Task: estimate the r²SCAN+rVV10 result for the etch step (*Si)2SiBr2 + HBr(g) → (*Si)SiBr3 + *SiH (HBr breaking the Si-Si back bond; once the site has reacted with 1 HBr) on silicon (100) surface in the 2×1 reconstruction with one hydrogen atom at each end of every dimer (simulation box with 1.18 nm² in-plane area).
Answer: Si-Br distance at the transition state (a bond that the reaction forms) 3.42 Å, Si-H distance at the transition state (a bond that the reaction forms) 1.75 Å, bromine–hydrogen separation in the transition state for the bond that breaks 2.14 Å, TS bond distance of the Si–Si bond cleaved in the reaction 2.88 Å and lower bound on the imaginary frequency of the transition state 319 cm-1